formula & symmetry & case & method & remark & result & lab value \\
\hline
trigonal MnFe2 & P-3m1 & - & PBE & - & lattice constant a 4.013 Å; lattice constant c 2.430 Å; density 8.165 g/cm³; mean distance to the nearest neighbour 2.430 Å; shortest distance between two atoms 2.430 Å & - \\
2H-AlP & - & (11-20)-oriented surface, slab thickness = 7.8 Å & PBE & - & electron affinity 3.93 eV & - \\
orthorhombic BaGe & Cmcm & Cs substitutional on Ba (CsBa), 1 in every 16 substituted & LDA & - & density of states within about 0.4 eV of the Fermi level 0.433 states/eV per atom & - \\
CsPbICl2 & P4/mmm & - & PBE+D3(BJ) & - & volume 40.7 Å³ per atom & - \\
rhombohedral Sn2BiNbO6 & R3 & 2D form, number of layers: 1 & rev-vdW-DF2 & - & formation energy -1.81 eV per atom & - \\
4H-GaSe & - & 2D form, 3-layer-thick film & GLLB-SC & - & hole mass (harmonic mean over directions) 3.693 m_e & - \\
3R-MoSe2 & R3m & 2D form, number of layers: 1 & r2SCAN+rVV10 & - & electron affinity 3.87 eV & - \\
TiHf2NbO8 & C2/m & - & MACE-MPA-0 (machine-learned potential) & - & formation energy -3.28 eV per atom & - \\
As4S3Se3 & - & neutral As-on-S antisite (site 2 of 3) in a sheet, 30-atom cell, from the pure elements & PET-OMAD-S (machine-learned potential) & - & formation energy 0.67 eV & - \\
tetragonal ZrTiN2 & P4/mmm & neutral Zr vacancy (VZr), 32 atoms/cell & PBEsol & - & density of states within about 0.4 eV of the Fermi level 0.388 states/eV per atom & - \\
monoclinic GaAlAs2 & P2/m & - & PBEsol & - & lattice constant a 6.967 Å; lattice constant b 4.028 Å; lattice constant c 7.106 Å & - \\
hexagonal InMnO3 & P6_3/mmc & Sn substitutional on Mn (SnMn), x_Sn = 25% & PBE & not the ground state; doubtful & density of states within about 0.4 eV of the Fermi level 0.167 states/eV per atom; spin polarisation near the Fermi level 22.40 % & - \\
ferroelectric orthorhombic HfO2 & - & (010)-oriented surface, slab thickness = 10.0 Å & r²SCAN & - & electron affinity 3.29 eV & HfO2 (phase not stated): electron affinity = 2.5 eV \\
MoSeS & C2/m & sheet, 1 layer & LDA & - & hole mass (harmonic mean over directions) 0.597 m_e & - \\
MgZnO2 & Pmc21 & - & PBEsol & - & lattice constant a 3.272 Å; lattice constant b 5.613 Å; lattice constant c 5.163 Å & - \\
Pd2TeSe3 & - & 2D form & HSE06 & doubtful: the step to a band edge, which was taken from another method's bands, may not hold here & ionization energy 5.83 eV & - \\